DFT results

At the r²SCAN level, LiYZn17 (R3m) shows a net spin moment of 0.00 μB per atom.
At the r2SCAN+rVV10 level, KSn(C2O4)F (P21/c) shows a density of 3.41 g cm⁻³, an E_hull (compound itself excluded from the hull) of 126 meV per atom and an atomization energy per atom of 5.24 eV atom⁻¹.